At the r²SCAN+rVV10 level, a free-standing ZrO₂ slab (parent phase: non-polar orthorhombic Pbcn, orientation: (011), cation layers: 8) (indexed with a = 5.0 Å, b = 5.6 Å, c = 5.2 Å, coverage of 3 H₂O per 38 Å² on each surface) (remark: not checked against measurements; the Pbcn crystal isn't quite a minimum; sensitive to the arrangement of H) shows a mean bond length of H₂O with 1 nearest-neighbour cation at the face of higher vacuum energy of 2.30 Å and an average Bader charge q(H₂O) at sites with 1 nearest-neighbour cation on the face of higher vacuum level of 0.00 e.

According to r²SCAN+rVV10, a free-standing (101) film of 6 cation layers cut from polar orthorhombic (Pca21) Hf0.5Zr0.5O2 (polar axis c, Hf and Zr in alternate planes, with 3 H2O taken up on each face and 1 × (H⁺ taken off on the positive face and H⁺ added on the negative face) per 37 Å² cell) (remark: not checked against measurements) has an average M–H₂O bond length for H₂O attached to 1 metal center at the P− surface of 2.35 Å and a ⟨q_Bader⟩ for H₂O coordinated by 1 cation on the negative polar face of 0.00 e.